First-principles data

r2SCAN gives MgTi₂O₄ (space group #160) a density of states N(E) averaged over approximately EF ± 0.4 eV of 0.409 states/eV per atom.
HSE06 predicts that Mg_Sn in BaAg₂GaSn (space group #129) (doped with 25% magnesium) (remark: doubtful) has a density of states N(E) averaged over approximately EF ± 0.4 eV of 0.393 states/eV per atom.
HISS gives W_Pt in PtCu₃ (space group #221) (site fraction 1/8) a density of states N(E) averaged over approximately EF ± 0.4 eV of 0.284 states/eV per atom.
r2SCAN predicts that Fe_Cu in MoCuAl₄ (space group #123) (site fraction 1/4) has a density of states N(E) averaged over approximately EF ± 0.4 eV of 0.502 states/eV per atom, a near-EF spin polarization of -5.24 %, a total spin magnetic moment of the cell of 3.385 μB and a maximum atom-resolved spin moment of 1.978 μB.
PBEsol gives Ca_La in La₂Ir₄CuP₃ (space group #115) (site fraction 1/6) a density of states N(E) averaged over approximately EF ± 0.4 eV of 0.378 states/eV per atom.
LDA gives YCo2Ir3 (space group Cmmm) a density of states N(E) averaged over approximately EF ± 0.4 eV of 1.475 states/eV per atom.
TM gives BaGa₄Al₃ (space group #123) a density of states N(E) averaged over approximately EF ± 0.4 eV of 0.288 states/eV per atom.
PBEsol+D3(BJ) gives neutral Zn_Au (8-fold site) in SrAu₄Zn₆ (space group #187) (33-site supercell) a density of states N(E) averaged over approximately EF ± 0.4 eV of 0.369 states/eV per atom.